formula & space group & case & functional & result \\
\hline
ordered CdS$_{0.75}$Se$_{0.25}$ & Pmn2$_1$, #31 & (010) surface, 14.4-Å-thick slab & HSE06 & ionization energy 6.39 eV \\
Pt2Si & P31m & Ta substituting for Pt (4-fold site), 1 in 18 & SevenNet-l3i5 (machine-learned potential) & substitution energy 0.60 eV \\